First-principles data

ZnBeS2 (space group Pmn2_1) by HSE (remark: or more) => hole mass in HSE06, in the heaviest direction 50 mₑ